First-principles data

Compound  Symmetry  measured  Theory  Result
tetragonal KCd₂AlS₄  I4̄2m  -  DFT (PBEsol)  arithmetic mean of the Voigt and Reuss shear moduli 11.97 GPa; Hill-averaged Young's modulus 32.64 GPa; second-order elastic constant C11 91.25 GPa; second-order elastic constant C12 51.71 GPa; second-order elastic constant C13 40.09 GPa
monoclinic WNiPt₃  Cm  -  EAM (force field)  arithmetic mean of the Voigt and Reuss shear moduli 45.52 GPa; Hill-averaged Young's modulus 128.2 GPa; frequency of the highest optical mode at Γ in the computed cell 202.7 1/cm; VRH Poisson's ratio 0.409; aggregate compressional wave velocity VP 3.961 km/s; S-wave velocity of the polycrystalline material 1.556 km/s
tetragonal Ba₂ZnAl₇  P4̄m2  -  SevenNet-0 (machine-learned potential)  arithmetic mean of the Voigt and Reuss shear moduli 11.72 GPa; Hill-averaged Young's modulus 32.27 GPa; second-order elastic constant C11 64.39 GPa; second-order elastic constant C12 22.82 GPa; second-order elastic constant C13 38.30 GPa; second-order elastic constant C33 70.48 GPa
tetragonal NbVW  P4/nmm  -  MACE-MPA-0 (machine-learned potential)  arithmetic mean of the Voigt and Reuss shear moduli 46.57 GPa; Hill-averaged Young's modulus 131.1 GPa; second-order elastic constant C11 373.5 GPa; second-order elastic constant C12 164.3 GPa; second-order elastic constant C13 157.4 GPa; second-order elastic constant C33 411.8 GPa
monoclinic Be₂ZnCdS₄  Pm  -  MACE-MPA-0 (machine-learned potential)  arithmetic mean of the Voigt and Reuss shear moduli 35.68 GPa; Hill-averaged Young's modulus 91.82 GPa; VRH Poisson's ratio 0.287; aggregate compressional wave velocity VP 5.685 km/s; S-wave velocity of the polycrystalline material 3.109 km/s; Debye temperature from elastic constants 392.2 K
B2 CsBr  -  shear modulus 8.84 GPa (CsCl structure, 293 K, Hill average of single-crystal constants, ultrasonic pulse), Young's modulus 23 GPa (cubic, 293 K, polycrystal average from single-crystal data), C11 30.7 GPa, C12 8.27 GPa (CsCl type, single crystal, 286 K, adiabatic), C44 7.6 GPa (300 K), Poisson's ratio 0.266 (CsCl structure, 293 K, Hill average of single-crystal constants, ultrasonic pulse)  PET-OMAD-S (machine-learned potential)  arithmetic mean of the Voigt and Reuss shear moduli 9.07 GPa; Hill-averaged Young's modulus 22.76 GPa; second-order elastic constant C11 30.14 GPa; second-order elastic constant C12 8.05 GPa; second-order elastic constant C44 7.95 GPa; VRH Poisson's ratio 0.254
trigonal SrCa₂Mg₆N₆  P3̄1m  -  PET-OMAD-S (machine-learned potential)  arithmetic mean of the Voigt and Reuss shear moduli 80.01 GPa; Hill-averaged Young's modulus 191.9 GPa; frequency of the highest optical mode at Γ in the computed cell 536.9 1/cm; formation energy referenced to the P3̄m1 phases of SrMg₂N₂ and CaMg₂N₂ 7.930 meV/atom; VRH Poisson's ratio 0.199; aggregate compressional wave velocity VP 8.070 km/s
cubic ordered Mg₀.₂₅Hg₀.₇₅Te  P4̄3m  -  r2SCAN meta-GGA  arithmetic mean of the Voigt and Reuss shear moduli 13.74 GPa; Hill-averaged Young's modulus 36.91 GPa; frequency of the highest optical mode at Γ in the computed cell 243.5 1/cm; formation energy referenced to the F4̄3m phases of HgTe and MgTe 12.02 meV/atom; VRH Poisson's ratio 0.344; aggregate compressional wave velocity VP 2.929 km/s
trigonal AgCaScF₆  P3  -  vdW-DF2  arithmetic mean of the Voigt and Reuss shear moduli 34.99 GPa; Hill-averaged Young's modulus 93.07 GPa; second-order elastic constant C11 129.3 GPa; second-order elastic constant C12 62.52 GPa; second-order elastic constant C13 75.43 GPa
orthorhombic Al₃PAs₂  Imm2  -  GFN1-xTB (tight binding)  arithmetic mean of the Voigt and Reuss shear moduli 31.73 GPa; Hill-averaged Young's modulus 82.44 GPa; VRH Poisson's ratio 0.299; empirical Vickers hardness estimate 4.791 GPa; aggregate compressional wave velocity VP 5.732 km/s; S-wave velocity of the polycrystalline material 3.069 km/s
Sc3C  R-3c  -  SevenNet-0 (machine-learned potential)  arithmetic mean of the Voigt and Reuss shear moduli 24.16 GPa; Hill-averaged Young's modulus 65.48 GPa; second-order elastic constant C11 102.8 GPa; second-order elastic constant C12 51.28 GPa; second-order elastic constant C13 63.94 GPa; second-order elastic constant C33 121.2 GPa
trigonal AgRhS₂  P3̄m1  -  PET-OMAD-S (machine-learned potential)  arithmetic mean of the Voigt and Reuss shear moduli 12.29 GPa; Hill-averaged Young's modulus 35.48 GPa; second-order elastic constant C11 156.7 GPa; second-order elastic constant C12 91.09 GPa; second-order elastic constant C13 81.40 GPa; second-order elastic constant C33 133.7 GPa